crystal; case; theory; remark; result
gaseous CrCl4⁻; quartet, anion of: chromium tetrachloride; ωB97X-D3(BJ); -; "zero-point vibrational energy 0.128 eV; lowest vibrational frequency in the harmonic approximation 65 1/cm; highest normal-mode frequency (harmonic) 433 1/cm"
gaseous TaCl2⁻; triplet, anion of: tantalum dichloride; ωB97X-D3(BJ); a ground state's spin is unsure; zero-point vibrational energy 0.049 eV
gaseous Be(OH)⁺; singlet, cation of: hydroxoberyllium; ωB97X-D3(BJ); -; zero-point vibrational energy 0.388 eV
gaseous BMe2(NH3)⁺; singlet, cation of: amminedimethylboron; ωB97X-D3(BJ); -; zero-point vibrational energy 3.185 eV